1. RbCuFCl2 in I4/mcm, (100) surface, 7.3 Å film: PET-MAD-S 1.6 (machine-learned potential) surface formation energy 0.25 J/m²